cubic LiIrIn2 (Fm-3m, no. 225); GGA-PBE; bulk modulus 105 GPa
orthorhombic Ti2WRu3 (Cmmm, no. 65), -0.5% uniaxial deformation along [100]; GGA-PBE; calculated band gap 0.00 eV
monoclinic Na3WN3 (Cc, no. 9), +1.5% biaxial strain in (010), no Poisson relaxation; r²SCAN; mean electron effective mass 0.73 electron masses
rhombohedral CuO (R-3m, no. 166), cell parameters taken from NiO; LDA; density of states within about 0.4 eV of the Fermi level 0.639 states/eV per atom
HCrO2 (Pm), +1.2% uniaxial strain along [001]; GGA-PBEsol; lattice constant a 4.786 Å; lattice constant b 2.975 Å; lattice constant c 5.001 Å; density 4.234 g/cm³; mean distance to the nearest neighbour 1.381 Å; shortest distance from Cr to its first shell of neighbours 1.968 Å [lab value: unstrained HCrO2 (bracewellite, Pnma): density 4.47 g/cm³ (single crystal)]
orthorhombic TiNiGe (Pnma, no. 62); LDA; volume 13.2 Å³ per atom
CaC2-type BaO2; HSE06@PBE; calculated band gap 3.95 eV
zinc-blende SiSn; GFN1-xTB (tight binding); bulk modulus 64 GPa
hexagonal ZrWN2 (P-6, no. 174); MACE-MPA-0 (machine-learned potential); volume 11.6 Å³ per atom
trigonal ZrSiCSn (P3m1, no. 156); AM05 (remark: doubtful); mean Fermi velocity 2.604 10⁵ m/s
monoclinic Pd5Cu2 (C2/m, no. 12); GGA-PBE; volume 14.5 Å³ per atom
orthorhombic Ba2CuCrF8 (Fmmm, no. 69); GGA-PBE; longest distance from F to its first shell of neighbours 1.962 Å
HfTiMo2Si8 (Pm); GGA-PBEsol; formation energy -0.43 eV per atom
tetragonal LiCu2 (I4/mmm, no. 139); GGA-PBE (remark: doubtful); mean Fermi velocity 8.071 10⁵ m/s
cubic Ba2OsAlO6 (Fm-3m, no. 225); r²SCAN (remark: not the ground state); net magnetic moment 0.30 μB per atom
hexagonal GaAs (P6_3mc, no. 186), cell parameters taken from InAs; PBEsol0; calculated smallest direct gap 0.506 eV [lab value: unstrained GaAs (F-43m): band gap 1.43 eV (bulk)]
orthorhombic In3P2As (Imm2, no. 44), +3% uniaxial deformation along [100]; HSE; calculated smallest direct gap 0.664 eV
Li2TaNbO6 (R3), -1.5% biaxial strain in the (11-20) plane; HSE06@PBE; calculated band gap 5.49 eV
cubic Ir3Pd (Pm-3m, no. 221); r²SCAN; volume 14.3 Å³ per atom
GeSe2, 2D sheet, cell parameters taken from TiSe2; GGA-PBE; work function 5.36 eV
cubic HfSiO4 (F-43m, no. 216); PBE0@PBE; calculated band gap 7.14 eV [lab value: HfSiO4 (amorphous): band gap 6.0 eV]
CoPd (R-3m), -0.5% uniaxial strain along [0001]; GGA-PBEsol; mean transverse strain 0.121 %
orthorhombic ZrPbSi2O8 (Pmmm, no. 47); GGA-PBEsol; volume 10.8 Å³ per atom
D022 TiAl3, -2.4% axial strain along [110] at fixed cross-section; GGA-PBE; lowest optical phonon at the zone centre (negative if imaginary) 200.3 cm⁻¹